DFT results

When the orthorhombic YIrAl(101) surface in Pnma, orthorhombic is calculated with RPBE, the ΔE_H (RPBE) is -0.575 eV, the RPBE-calculated adsorption energy E_ads for CO is -1.77 eV and the H adsorption energy minus CO adsorption energy (RPBE) is 1.20 eV.
We ran band alignment (HSE06, as a correction to r2SCAN+rVV10) on the tetragonal YZnAsO(102) surface in P4/nmm, tetragonal and found that its height of the HSE06 conduction band edge above the water reduction level at pH 7 is 1.48 eV, its band-edge overpotential for oxygen evolution χ(O₂) at pH 7 (HSE06) is -0.87 eV and its limiting overpotential available for splitting neutral water on the most stable crystal face at the HSE06 level is -0.87 eV.
We ran an optimally tuned hybrid (PBE-based, with a spin-orbit correction) on rhombohedral ordered Ga0.5Al0.5As0.5P0.5 in R3m, rhombohedral and found that its calculated direct–fundamental bandgap difference (optimally tuned hybrid functional) is 0.00 eV.
When cubic PtSnTe in P213, cubic is calculated with r2SCAN+rVV10, the magnetic moment per atom is 0.00 μB/atom.
When orthorhombic YMg10Ag2 in Fmmm, orthorhombic is calculated with DFT-r2SCAN, the E_form is -0.10 eV atom⁻¹.
We ran DFT-r2SCAN on rhombohedral Ba2Co3O8 in R-3m, rhombohedral and found that its calculated density is 5.61 g/cc, its formation energy with respect to competing phases is 194 meV/atom and its cohesive energy Ec is 4.81 eV atom⁻¹.
When thortveitite-type Y2Si2O7 is calculated with DFT-r2SCAN, the calculated density is 4.00 g/cc, the formation energy with respect to competing phases is -23 meV/atom and the cohesive energy Ec is 6.89 eV atom⁻¹. Experimentally, it has a density of 4.05 g/cm³ (keiviite, monoclinic, thortveitite group).
When rhombohedral Sc2GeS in R-3m, rhombohedral is calculated with r2SCAN+rVV10, the E_form is -1.55 eV atom⁻¹.
When a N interstitial defect in C40 NbSi2 is calculated with DFT-r2SCAN, the E_bind (single N interstitial) is -1.37 eV, the volume change on inserting one N atom is 8.9 Å^3 and the change in total magnetization of the cell upon insertion of one N atom is 0.00 Bohr magnetons.
We ran DFT-HSE06 on stannite Cu2ZnSiTe4 and found that its valence band complexity factor Nv*K* from HSE06 is 1.1, its minimum effective mass of holes over all directions at the HSE06 level is 0.39 m₀, its maximum effective mass of holes over all directions with the HSE06 hybrid functional is 0.41 m₀, its smallest HSE06 direct gap between the top two valence bands near the band edge is 0.04 eV, its assured p-type complexity factor at the HSE06 level is 1.1 and its assured DOS mass md* for holes from HSE06 is 0.42 m₀.
We ran DFT-r2SCAN on Sr4AuCd3 in Pmm2 and found that its E_form is -0.44 eV atom⁻¹.
We ran DFT-r2SCAN on orthorhombic Ce3FeC3 in Cmcm, orthorhombic and found that its calculated density is 7.41 g/cc, its formation energy with respect to competing phases is 37 meV/atom, its cohesive energy Ec is 5.87 eV atom⁻¹ and its density of states at the Fermi energy is 0.61 per eV per atom.
We ran the study of adsorption in HSE06 (starting from r2SCAN+rVV10's structures) on the monoclinic BiScSe3(10-1) surface in P21/m, monoclinic and found that its adsorption energy E_ads of CO calculated with the HSE06 hybrid functional is -0.52 eV.
When monoclinic Nb3VO8 in Cm, monoclinic is calculated with r2SCAN+U, the bulk elastic modulus is 152 GPa.
We ran DFT-r2SCAN on the monoclinic Ti8CN3(20-1) surface in C2/m, monoclinic (remark: on (20−1), with the saddle 0.71 eV below the gas) and found that its ΔE‡_diss from NH3(g) (r²SCAN) is 0.00 eV.
When a neutral missing N atom in orthorhombic Ti8ON3 in Cmmm, orthorhombic is calculated with DFT-r2SCAN, the vacancy-induced Δμ_tot is 0.00 Bohr magnetons.